First-principles data

Task: estimate the optB86b-vdW result for NO2PF6 in C2/m.
Answer: theoretical minimum direct energy gap 3.47 eV

Task: estimate the HSE06 hybrid DFT result for SnHgAg2Se4 in I-42m.
Answer: theoretical minimum direct energy gap 0.38 eV